Within r²SCAN, Zn₃Sc₄Si [R3̄m, #166] is found to have a unscreened plasma energy of free electrons of 3.05 eV, a lowest plasmon of 14.26 eV, a sunlight absorbed by an opaque piece of 48 %, a daylight through a 10 nm film of 24 %, a width of hyperbolic range of 0.00 eV and a mean interband ε2 from 800 to 2500 nm of 23.
Within r²SCAN, GaCu₄Pd [P3̄m1, #164] is found to have a unscreened plasma energy of free electrons of 7.58 eV, a lowest plasmon of 13.96 eV, a plasmonic quality −ε1/ε2 at 633 nm of 1.3, a sunlight absorbed by an opaque piece of 24 %, a daylight through a 10 nm film of 41 % and a width of hyperbolic range of 0.00 eV.